Calculated properties

σ-Ta2Al (P42/mnm) (+2.4% biaxial strain in the (001) plane, other dimensions held) was studied in r²SCAN, where its density of states within about 0.4 eV of the Fermi level equals 0.609 states/eV per atom and its mean in-plane stress, positive in tension equals 9.540 GPa. CoCrRhSe4 (Cm) (magnetic configuration: parallel) was studied in AM05, where its magnetic moment equals 0.36 μB/atom. Within PET-OMat-S (machine-learned potential), FeCr2S4 (iron chromium sulfide) (Fd-3m) (under uniaxial strain of +1% in the [001] direction, other dimensions fixed) is found to have an energy relative to the unstrained cell of 0.589 meV/atom and a uniaxial stress, positive in tension of 1.087 GPa. Within SevenNet-0 (machine-learned potential), Zn5Ir6Al (Immm) (+2% axial strain in the [100] direction) is found to have a volume of 14.1 Å³/atom. Ba3GeAlSn2 (Imm2) was studied in HSE, where its density of states within about 0.2 eV of the Fermi level equals 0.441 states/eV per atom. Sc4SeSTe4 (Pm) was studied in r²SCAN+D3(BJ), where its hole mass (harmonic mean over directions) equals 0.279 m_e. Li2C2N2SeS (P1) (P1 order with 67% unlike pairs) was studied in SevenNet-0 (machine-learned potential), where its volume equals 22.8 Å³/atom. cubic calcium metasilicate perovskite (Pm-3m) was studied in HISS, where its calculated smallest direct gap equals 8.431 eV, its shear modulus (Hill average) equals 179.7 GPa, its Young's modulus (Hill average) equals 438.0 GPa, its elastic constant C11 equals 416.3 GPa, its elastic constant C12 equals 181.3 GPa and its elastic constant C44 equals 239.0 GPa. C14H12N2S4 (P-1) (P = 2 GPa) was studied in r²SCAN+rVV10, where its hole mass (harmonic mean over directions) equals 3.251 m_e. YIrGe2 (Cmcm) (at 9 GPa) was studied in HSE, where its calculated band gap equals 0.00 eV. Within GGA-PBEsol, ZrCrAs (Pnma) (lattice parameters set to ZrCrP values) is found to have a density of states within about 0.4 eV of the Fermi level of 0.751 states/eV per atom, a shear modulus (Hill average) of 99.58 GPa, a Young's modulus (Hill average) of 261.6 GPa, a largest spin moment on one atom of 1.158 μB, a Poisson's ratio (Hill average) of 0.313 and a longitudinal speed of sound in a polycrystal of 6.616 km/s. In experiments on LaFeO3 (orthorhombic perovskite, Pnma), the saturation moment per atom is 0.0088 μB (single crystal, in a saturating field, weak ferromagnetic moment of canted antiferromagnet, bulk). cubic perovskite lanthanum ferrite was studied in WC, where its magnetic moment equals 0.61 μB/atom. Within r²SCAN+rVV10, GaInB6N8 (Pmm2) (P = 1 GPa) is found to have a lattice constant a of 2.671 Å, a lattice constant b of 12.33 Å, a lattice constant c of 4.916 Å, a density of 3.709 g/cm³, a mean distance to the nearest neighbour of 1.517 Å and a mean distance from the In site to its 3 nearest neighbours of 1.834 Å. La3Tl (Pm-3m) was studied in PET-OMat-S (machine-learned potential), where its formation energy equals -0.24 eV/atom. Cs2NpBr6 (Fm-3m) was studied in MS-PBEl, where its largest spin moment on one atom equals 3.094 μB. Within TM, TaMnPtRh (I-4m2) is found to have a density of states within about 0.4 eV of the Fermi level of 0.691 states/eV per atom and a largest spin moment on one atom of 2.942 μB. Within r²SCAN+rVV10, AgSc2AlO5 (P3m1) is found to have a volume of 11.9 Å³/atom. Pt5PdS12 (C2/m) was studied in rev-vdW-DF2, where its electron effective mass equals 0.29 m_e. Co3AlCu2 (Amm2) was studied in MACE-MPA-0 (machine-learned potential), where its formation energy equals -0.06 eV/atom. Cu2PbS2Te (Imm2) (at 0.5 GPa) was studied in HSE, where its calculated band gap equals 0.00 eV. Measurements on CVMo (hexagonal) find a band gap of 0 eV (a metal, no gap). CVMo (P3m1) was studied in SCAN, where its calculated band gap equals 0.00 eV. Ti2SiGeO8 (I-4m2) was studied in DSH, where its calculated smallest direct gap equals 5.320 eV. Fe4Ge (I4/m) (magnetic ordering: UUD) was studied in GGA-PBEsol, where its magnetic moment equals 0.53 μB/atom. Ge3Cl4Br2 (P-3m1) (on the lattice of Sn3Cl4Br2) was studied in HSE, where its calculated band gap equals 2.91 eV. PdNiSn2 (P4mm) (biaxial ε_∥ = +3%, (001) plane) was studied in GGA-PBEsol, where its density of states within about 0.2 eV of the Fermi level equals 0.413 states/eV per atom, its mean Fermi velocity equals 5.632 10⁵ m/s, its energy relative to the unstrained cell equals 19.12 meV/atom and its mean in-plane stress, positive in tension equals 5.519 GPa. Within evGW@r²SCAN, KLiCd3O4 (Cm) (lattice parameters set to KLiZn3O4 values) is found to have a calculated smallest direct gap of 2.501 eV. Within r²SCAN, Cu4Ag2Al9 (C2/m) (-0.75% axial strain in the [010] direction) is found to have a longest distance from Cu to its first shell of neighbours of 2.977 Å and a mean transverse strain of 0.300 %. Within WC, ZrAgZn2 (Fm-3m) is found to have a formation energy of -0.21 eV/atom. Within r²SCAN+SOC, TaMoAuAl5 (Pmm2) ((100) plane strained biaxially by +1%, remaining dimensions unchanged) is found to have a density of states within about 0.2 eV of the Fermi level of 0.279 states/eV per atom. Within r²SCAN, Hf3Ta2N5 (C2/m) is found to have a mean distance from the Ta site to its 6 nearest neighbours of 2.263 Å. C6H10S2 (P21/c) (-1.5% biaxial strain in the (001) plane) was studied in r²SCAN+D3(BJ), where its volume equals 10.3 Å³/atom. K3Mg2F7 (I4/mmm) ((001) plane strained biaxially by -3%, remaining dimensions unchanged) was studied in GGA-PBEsol, where its hole mass (harmonic mean over directions) equals 3.197 m_e, its energy relative to the unstrained cell equals 14.39 meV/atom and its mean in-plane stress, positive in tension equals -5.380 GPa.